C4H5BrClN3 [P-1], ε_biax = +3% in the (001) plane | r²SCAN+D3(BJ) (remark: doubtful) | hole effective mass mh* harmonically averaged over directions 2.022 m_e
C18H8Se4 [P2_1/c], in the C18H8S4 lattice | revTPSS | hole effective mass mh* harmonically averaged over directions 1.075 m_e
Cd3Zn3Se5Te [P3m1] | WC | hole effective mass mh* harmonically averaged over directions 0.238 m_e
MgO6Zn5 [C222], biaxially strained by +1.6% in the (010) plane, cell otherwise fixed | r2SCAN | hole effective mass mh* harmonically averaged over directions 0.689 m_e | total energy per atom referenced to zero strain 5.572 meV/atom | half-trace of the in-plane stress tensor (compression negative) 4.638 GPa
O8TiZr3 [I-42m], ε_biax = +1.6% in the (001) plane | PBEsol (remark: doubtful) | hole effective mass mh* harmonically averaged over directions 1.671 m_e
InN8ScY6 [P2/m], -0.8% uniaxial deformation along [100] | PBEsol | hole effective mass mh* harmonically averaged over directions 0.453 m_e | total energy per atom referenced to zero strain 0.806 meV/atom | uniaxial stress σ (positive in tension) -2.279 GPa
As2CuK4Rb [R-3m] | r2SCAN (remark: doubtful) | hole effective mass mh* harmonically averaged over directions 1.133 m_e
LiO2Sc [R-3m] | r²SCAN+D3(BJ) | hole effective mass mh* harmonically averaged over directions 1.171 m_e
Cs2H2SSe [P-1] | r2SCAN (remark: doubtful) | hole effective mass mh* harmonically averaged over directions 1.193 m_e
Cd3HgSe3Te [R3m] | r2SCAN | hole effective mass mh* harmonically averaged over directions 0.140 m_e
Al3As2Ga5Sb6 [Cm] | r2SCAN | hole effective mass mh* harmonically averaged over directions 0.131 m_e
O2Zr [P3_121], in the TiO2 lattice | GLLB-SC (remark: doubtful) | hole effective mass mh* harmonically averaged over directions 3.357 m_e
Sr2SI2 [R-3m] | BEEF-vdW | hole effective mass mh* harmonically averaged over directions 0.881 m_e | Hill shear modulus 7.60 GPa | VRH-averaged elastic modulus E 19.38 GPa | c11 38.08 GPa | c12 10.02 GPa
GeSSnTe [Pm], -1.5% uniaxial deformation along [010] | TM | hole effective mass mh* harmonically averaged over directions 0.302 m_e
SrCaF4 [P4/mmm], -2% biaxial strain in the (001) plane | r2SCAN | hole effective mass mh* harmonically averaged over directions 2.258 m_e | total energy per atom referenced to zero strain 6.084 meV/atom | half-trace of the in-plane stress tensor (compression negative) -3.373 GPa
Mg2O5Y2 [P6_3/mmc], in the Mg2Sc2O5 lattice | vdW-DF2 (remark: doubtful) | hole effective mass mh* harmonically averaged over directions 1.941 m_e
MoSe2 [P-6m2], at 0.5 gigapascals | mTASK (remark: doubtful) | hole effective mass mh* harmonically averaged over directions 1.212 m_e [lab value: MoSe2 (phase not stated): hole mass 0.67 m_e (monolayer, spin-resolved, lighter of two spin-split valence bands)]
F5LuMg [C2/c] | r2SCAN (remark: doubtful) | hole effective mass mh* harmonically averaged over directions 4.979 m_e
CaInLaTe3 [Cmcm] | PBEsol | hole effective mass mh* harmonically averaged over directions 0.441 m_e
F6ITl [R-3m] | MN12-L | hole effective mass mh* harmonically averaged over directions 3.935 m_e | median photon energy hν for optical transitions 8.180 eV
H7NSSi2 [Cc], ε_biax = +0.75% in the (001) plane | HSE06 (remark: doubtful) | hole effective mass mh* harmonically averaged over directions 1.736 m_e
CsH [Pm-3m], +3% biaxial strain in the (111) plane, other dimensions held | WC | hole effective mass mh* harmonically averaged over directions 0.439 m_e
BeTe [P-3m1] | LDA | hole effective mass mh* harmonically averaged over directions 0.343 m_e
Al3AuO6 [P-1] | r2SCAN | hole effective mass mh* harmonically averaged over directions 2.144 m_e
orthorhombic AgCNS [Pnnm] | r2SCAN | hole effective mass mh* harmonically averaged over directions 0.975 m_e
Ge3Si [C2/m], +1.5% uniaxial strain along [100], other dimensions held | r2SCAN | hole effective mass mh* harmonically averaged over directions 0.102 m_e
C8H6Cl2N2 [Pca21] | r²SCAN+D3(BJ) | hole effective mass mh* harmonically averaged over directions 1.676 m_e
MnPtS4 [C2/m] | BEEF-vdW | hole effective mass mh* harmonically averaged over directions 0.956 m_e | Hill shear modulus 15.59 GPa | VRH-averaged elastic modulus E 39.14 GPa | largest on-site spin moment 3.030 μ_B | ν (Hill average) 0.255
ClOYb [R-3m], -1% uniaxial deformation along [11-20] | rev-vdW-DF2 (remark: 4f levels left out) | hole effective mass mh* harmonically averaged over directions 1.963 m_e | total energy per atom referenced to zero strain 0.758 meV/atom | uniaxial stress σ (positive in tension) -1.234 GPa
C4H12Br4FeP [F-43m] | HSE06+D3 (remark: doubtful: the result may have an error that comes from the set-up or the analysis) | hole effective mass mh* harmonically averaged over directions 1.538 m_e
Pb3O4 [P42/mbc], -3.6% uniaxial strain along [110] | r2SCAN | hole effective mass mh* harmonically averaged over directions 1.050 m_e | total energy per atom referenced to zero strain 5.815 meV/atom | uniaxial stress σ (positive in tension) -2.572 GPa
hexagonal TeZn [P6_3mc] | TASK | hole effective mass mh* harmonically averaged over directions 0.331 m_e [lab value: TeZn (zinc blende, F-43m): hole mass 0.6 m_e (single value)]